Simulation summary

PBE0-D3(BJ)//ωB97X-D3(BJ) run on Mn(CO)⁺ + Cl + 2e⁻ channel in electron ionization of gaseous MnCl(CO) (remark: not checked against measurements) finished: thermochemical threshold energy at 0 K = 11.08 eV
HSE06 on r2SCAN geometries run on amorphous InGaZnO4 (cooled at 270 K/ps), O atom (bonded to 1 In and 3 Zn; 2.85 Å from the defect) at interstitial H (charge +1; as a hydroxyl; nearest metals Ga at 2.4 Å, Zn at 2.4 Å, Zn at 2.6 Å, Zn at 2.9 Å and Zn at 3.2 Å) (remark: such values missed their lab check; a learned potential made the glass) finished: quadrupole coupling C_Q of ¹⁷O = 1.13 MHz
a mean-field microkinetic model on r2SCAN+rVV10//rev-vdW-DF2 (worse than guessing on published processes) run on TiF4/Al(CH3)2Cl/H2 thermal ALD of Al3Ti (dosed in that order) on Al-terminated Al3Ti(110), doses: 10 Pa for 2 s then 100 Pa for 10 s then 100 Pa for 10 s, with 5 s purges (remark: this model missed its lab check; saturation is unsure, as dense layers rebuild the surface; no growth of Al3Ti, with solid TiC favoured; that may be false, as this functional puts deposition too far uphill; not yet steady) finished: net Al growth per cycle (100 °C) = 0.0063 atoms/nm², net Ti growth per cycle (100 °C) = 0.026 atoms/nm²
DFT (r2SCAN) run on the (30-31)[1-210] symmetric tilt grain boundary in hcp Zr (remark: this method missed its lab check; a lower structure may exist; may depend on the cell's size) finished: grain boundary energy = 0.547 J/m², excess volume per area = 0.06 Å
r2SCAN on HSE06 geometries run on beta-Si3N4 (P63/m), O on N's site next to a vacancy of N, charge +1, spin 1/2, on the N site with 3 Si at a mean 1.73 Å and the N site with 3 Si at a mean 1.74 Å, about Cs symmetry, nucleus: Si with 3 N at 1.71 Å, 2.51 Å from the atom with the most spin (remark: this charge is never the stable one; the isotropic part lacks core polarization) finished: isotropic ²⁹Si hyperfine coupling a = -285 MHz, axial ²⁹Si hyperfine coupling b (A∥ = a + 2b) = -26.7 MHz
HSE06 on r2SCAN+rVV10 geometries run on zinc blende GaN with Nd on 16.7% of the cation sites, stress-free, one quasi-random Ga40Nd8N48 cell (remark: this method missed its lab check; 4f levels left out) finished: calculated band gap (counting any defect levels) = 2.8 eV
r2SCAN+rVV10 run on M-phase (P21/c) ZrO2 (010) film with 6 layers of metal ions and vacuum on both sides, with 1 × (O replaced by 2 F) on each face per 27 Å² cell (remark: not checked against measurements) finished: surface stress along the cell's 5.13 Å edge (positive if tensile) = 0.82 N/m, surface stress perpendicular to the cell's 5.13 Å edge (positive if tensile) = 1.14 N/m, magnitude of the shear surface stress along the cell's 5.13 Å edge = 1.55 N/m
harmonic transition-state theory on rev-vdW-DF2 run on reaction Mo((CH3)3CNH)((CH3)3CN)(NH3)* → Mo((CH3)3CNH2)((CH3)3CN)(NH2)* on Mo/N-terminated β-Mo2N(001) (remark: this method missed its lab check on barriers; the program warned about an electronic state; further bonds break past the saddle) finished: log10 of the forward rate constant in s⁻¹ (200 °C) = 1.3, log10 of the forward rate constant in s⁻¹ (300 °C) = 3.3, log10 of the forward rate constant in s⁻¹ (400 °C) = 4.7, log10 of the backward rate constant in s⁻¹ (300 °C) = 4.1
RPBE on rescaled rev-vdW-DF2 geometries run on Al-doped Ti(0001) (one substitutional dopant, site 4.5 Å below the surface) (remark: the same calculation in rev-vdW-DF2 missed its lab check on pure metals; magnetic, but relaxed without spin) finished: substitution energy (Al taken from solid Al, Ti returned to solid Ti) = -0.96 eV
DD-PBE0 on HSE06 geometries run on alpha-quartz O2Si (#154), Fe-on-Si substitution, charge -2, spin 2, about C2 symmetry, nucleus: O with 2 Si at 1.60 to 1.61 Å, 3.54 Å from the atom with the most spin, mean of 2 alike finished: isotropic ¹⁷O hyperfine coupling a = -0.03 MHz, axial ¹⁷O hyperfine coupling b (A∥ = a + 2b) = -0.24 MHz, quadrupole coupling eQVzz/h of ¹⁷O = -5.81 MHz, net spin on the atom (in its Voronoi cell) = 0.001 electrons
HSE06 + transition-state theory with a kT/h prefactor run on an O vacancy near the interface of amorphous ZrO2 on amorphous SiO2, 1.2 Å into the amorphous ZrO2 from interface 1, total charge +2, reaction: H in the O vacancy + H on a nearby anion → the vacancy + H2 (remark: one path at one site in one model; an end point may not be fully relaxed; more than one step, with one saddle converged; not checked against measurements) finished: log10 of the zero-point-corrected forward rate per second (at 125 °C) = 6.5, log10 of the zero-point-corrected forward rate per second (at 400 °C) = 9.3, log10 of the zero-point-corrected reverse rate per second (at 125 °C) = -2.9, log10 of the zero-point-corrected reverse rate per second (at 400 °C) = 3.8
r2SCAN+rVV10 run on clean CoSi2(111) surface with Si–Co–Si trilayer termination, N atom (bonded to 2 Si and 2 Co of the surface) of reacted NF3 (split into N (on Co and Si) and 3 × F (on Si)), coverage 0.91 per nm² (remark: other products may be lower) finished: shortest bond length N-Si (to the surface) = 1.70 Å, longest bond length N-Si (to the surface) = 1.78 Å, shortest bond length N-Co (to the surface) = 1.91 Å, longest bond length N-Co (to the surface) = 1.92 Å, height above the adsorbate-free surface's top heavy atom = 0.1 Å
DFT (PBEsol) run on c-In2O3, Mg_i diffusion, path: the lowest for long-range travel, charge +2 (remark: not checked against measurements) finished: migration barrier = 1.03 eV, migration volume (positive if pressure raises the barrier) = 6.4 Å³, slope of the migration barrier with tensile biaxial strain in the (001) plane (minimum over orientations) = -111 meV/%, slope of the migration barrier with tensile biaxial strain in the (001) plane (maximum over orientations) = -21 meV/%, slope of the migration barrier with tensile strain under uniaxial stress along [110] (minimum over orientations) = -87 meV/%, slope of the migration barrier with tensile strain under uniaxial stress along [110] (maximum over orientations) = 53 meV/%
r2SCAN+rVV10 run on one Zr atom on free-standing monolayer 1T-HfS2 with two S vacancies, one in each face and as close as they can be, where it lands, in a periodic sheet of 46 atoms finished: highest filled level relative to the vacuum (on the atom's side) = -5.48 eV, lowest empty level relative to the vacuum (on the atom's side) = -4.90 eV
PBE0-D3(BJ)/SMD//B3LYP-D4 run on Si–O bond cleavage in Si(OSiH3)(OH)F-OSiH3 (a cluster model of SiO2) by HF2⁻ in aqueous solution, 3 further explicit waters, etchant at 1 mol/L, associative path (remark: this method missed its lab check; the change with temperature is unreliable) finished: log10 of the Eyring rate per bond in s⁻¹ (80 °C, 1 mol/L of etchant) = 3.8
scalar-relativistic MP2 run on C–O pair (neutral atoms, isolated), lowest electronic state found, head-on collision, by centre-of-mass energy (remark: not checked against measurements) finished: distance of closest approach (at 1 eV) = 0.822 Å, distance of closest approach (at 3 eV) = 0.806 Å, distance of closest approach (at 10 eV) = 0.761 Å, distance of closest approach (at 30 eV) = 0.679 Å, distance of closest approach (at 100 eV) = 0.542 Å, distance of closest approach (at 300 eV) = 0.3826 Å